Formula & Space group & Theory & Result & measured \\
\hline
LaMnCuGa$_{2}$ & I$\bar{4}$m2, #119 & DFT-r2SCAN & net spin moment 0.0 μ_B/atom & - \\
cubic Cs$_{2}$AgBiBr$_{6}$ & - & DFT-r2SCAN & high-frequency dielectric constant ε$_{∞}$ (r2SCAN) 4.60 & - \\
NiF$_{3}$ & R$\bar{3}$, #148 & PBE+U & formation energy -1.8 eV per atom & - \\
Ca2IrC2 & Pnma & DFT-r2SCAN & volume per atom 17 Å3/atom & - \\
PbSe & R$\bar{3}$, #148 & DFT-HSE06 & computed VBM–CBM gap 1.6 eV & PbSe (NaCl type, Fm-3m): band gap 0.26 eV (at L) \\
MgPt$_{2}$Cd & P4/mmm, #123 & DFT-r2SCAN & net spin moment 0.0 μ_B/atom & - \\
CsCeCuSe3 & Cmcm & DFT-HSE06 & computed VBM–CBM gap 1.6 eV & - \\
CsInO2 & R-3m & DFT-r2SCAN & formation energy -1.6 eV per atom & - \\